First-principles data

C<sub>18</sub>H<sub>42</sub>O<sub>2</sub>OsP<sub>2</sub> in #2
functional: r2SCAN+rVV10
number of electrons in occupied 5d states per Os atom: 6.1
osmium 5d band centre (filled states only, valence band top at zero): -2.23 eV
number of electrons in occupied 1s states per H atom: 0.7
hydrogen 1s band centre (filled states only, valence band top at zero): -5.33 eV
number of electrons in occupied 2p states per C atom: 3.1
carbon 2p band centre (filled states only, valence band top at zero): -5.28 eV

YScIrAg in F-43m
functional: DFT-r2SCAN
number of electrons in occupied 4d states per Y atom: 2.3
yttrium 4d band centre (filled states only, Fermi level at zero): -2.61 eV
number of electrons in occupied 3d states per Sc atom: 1.8
scandium 3d band centre (filled states only, Fermi level at zero): -2.18 eV
number of electrons in occupied 5d states per Ir atom: 8.1
iridium 5d band centre (filled states only, Fermi level at zero): -2.61 eV

Tl<sub>5</sub>Ce<sub>2</sub>Br<sub>12</sub> in #12
functional: r2SCAN+U
number of electrons in occupied 6s states per Tl atom: 1.9
thallium 6s band centre (filled states only, valence band top at zero): -4.09 eV
number of electrons in occupied 6p states per Tl atom: 0.8
number of electrons in occupied 5d states per Ce atom: 1.6
number of electrons in occupied 4f states per Ce atom: 1.2
cerium 4f band centre (filled states only, valence band top at zero): -0.40 eV

CdFeTeO<sub>6</sub> in #102
functional: r2SCAN+U
number of electrons in occupied 5p states per Te atom: 1.2
tellurium 5p band centre (filled states only, Fermi level at zero): -5.55 eV
number of electrons in occupied 2p states per O atom: 5.1
oxygen 2p band centre (filled states only, Fermi level at zero): -2.69 eV

Zr<sub>6</sub>P<sub>5</sub> in #12
functional: DFT-r2SCAN
number of electrons in occupied 4d states per Zr atom: 3.2
zirconium 4d band centre (filled states only, Fermi level at zero): -3.12 eV
number of electrons in occupied 3p states per P atom: 3.7
phosphorus 3p band centre (filled states only, Fermi level at zero): -4.25 eV

La<sub>4</sub>PtCu<sub>3</sub> in #25
functional: DFT-r2SCAN
number of electrons in occupied 5d states per La atom: 2.3
lanthanum 5d band centre (filled states only, Fermi level at zero): -1.90 eV
number of electrons in occupied 4f states per La atom: 0.2
lanthanum 4f band centre (filled states only, Fermi level at zero): -1.84 eV
number of electrons in occupied 5d states per Pt atom: 8.9
platinum 5d band centre (filled states only, Fermi level at zero): -3.51 eV

MnN in P-1
functional: DFT-r2SCAN
number of electrons in occupied 3d states per Mn atom: 5.2
manganese 3d band centre (filled states only, valence band top at zero): -3.24 eV
number of electrons in occupied 2p states per N atom: 4.4
nitrogen 2p band centre (filled states only, valence band top at zero): -4.27 eV

NpH3F9 in Cc
functional: r2SCAN+rVV10
number of electrons in occupied 2p states per F atom: 5.3
fluorine 2p band centre (filled states only, valence band top at zero): -2.73 eV